DFT results

1. (110)-oriented Ag5Cu surface (space group P4/mmm, tetragonal), slab thickness = 4.0 Å: DFT (PBEsol) E_surf 1.2 J/m2
2. (10-10)-oriented InGeO3 surface (space group P-31m, trigonal), slab thickness = 9.2 Å: DFT (r2SCAN) E_surf 1.2 J/m2
3. (100)-oriented Ca4Sb2N surface (space group I4/mmm, tetragonal), slab thickness = 4.7 Å: hybrid DFT (HSE06) (remark: doubtful: it includes the strain energy of another functional's geometry) E_surf 0.7 J/m2
4. (110)-oriented YNb2Ru3 surface (space group P4/mmm, tetragonal), slab thickness = 8.9 Å: HSE12 (remark: doubtful: it includes the strain energy of another functional's geometry) E_surf 2.1 J/m2
5. (10-10)-oriented CaBi surface (space group P63/mmc, hexagonal), slab thickness = 12.6 Å: DFT (r2SCAN) E_surf 0.5 J/m2
6. (110)-oriented FePd2Cu surface (space group P4/mmm, tetragonal), slab thickness = 5.8 Å: hybrid DFT (HSE06) (remark: doubtful: it includes the strain energy of another functional's geometry) E_surf 1.4 J/m2
7. (110)-oriented Li3NbO4 surface (space group Pmn21, orthorhombic), slab thickness = 8.5 Å: DFT (r2SCAN) E_surf 0.5 J/m2
8. (110)-oriented In5Sn6 surface (space group C2/m, monoclinic), slab thickness = 10.8 Å: hybrid DFT (HSE06) (remark: doubtful: it includes the strain energy of another functional's geometry) E_surf 0.3 J/m2
9. (100)-oriented Sc2Se surface (space group Pnma, orthorhombic), slab thickness = 10.8 Å: hybrid DFT (HSE06) (remark: doubtful: it includes the strain energy of another functional's geometry) E_surf 0.8 J/m2
10. (100)-oriented TlCu3Se2 surface (space group C2/m, monoclinic), slab thickness = 13.8 Å: MACE-MPA-0 (machine-learned potential) E_surf 0.3 J/m2
11. Mg2HfO4 (space group C2/m), (100) surface, 5.3 Å film: DFT (r2SCAN) E_surf 0.8 J/m2
12. (101)-oriented BaRuP surface (space group P4/nmm, tetragonal), slab thickness = 7.4 Å: DFT (PBEsol) E_surf 1.0 J/m2